{"formula": "YNi4Si", "sg": "Cmmm", "xc": "DFT (r2SCAN)", "interband ε2 (3 eV)": 9.0, "interband ε2 (5 eV)": 5.9}
{"formula": "Fe2Ni", "sg": "Cmcm", "xc": "DFT (r2SCAN)", "interband ε2 (0.5 eV)": 53, "interband ε2 (0.75 eV)": 30, "interband ε2 (1 eV)": 19, "interband ε2 (1.25 eV)": 18, "interband ε2 (1.5 eV)": 19, "interband ε2 (2 eV)": 19}
{"formula": "FeNiP6", "sg": "C2/m", "xc": "DFT (r2SCAN)", "interband ε2 (3 eV)": 21, "interband ε2 (5 eV)": 15}
{"formula": "Ta3CrAl2C2", "sg": "P3m1", "xc": "DFT (r2SCAN)", "interband ε2 (3 eV)": 15, "interband ε2 (5 eV)": 12}